DFT-PBEsol gives monoclinic As$_4$Ga$_4$InN [Cm, monoclinic] a θ$_D$ from the mean sound velocity of 323.2 K.